First-principles data

Task: estimate the SG4 result for the ordered Ba0.5Sr0.5CuSi(11-20) surface (P-3m1) (slab thickness = 8.2 Å) (remark: doubtful: it includes the strain energy of another functional's geometry).
Answer: surface energy 0.97 J/m²